Computed values

Ge (space group Fd-3m, #227), ordered alloy formed by replacing 1 out of every 16 Ge atoms with S, neutral Ge₁₅S supercell, space group F-43m, (111)[11-2] shear, all other stress components relaxed by r2SCAN meta-GGA → Ge-S bond length (most elongated bond of this type) under a shear strain of 0% 2.531 angstrom, Ge-S bond length (most elongated bond of this type) under a shear strain of 1.4% 2.545 angstrom, Ge-S bond length (most elongated bond of this type) under a shear strain of 3.5% 2.568 angstrom, Ge-S bond length (most elongated bond of this type) under a shear strain of 7% 2.602 angstrom, Ge-S bond length (most elongated bond of this type) under a shear strain of 10.5% 2.635 angstrom, Ge-S bond length (most elongated bond of this type) under a shear strain of 14% 2.654 angstrom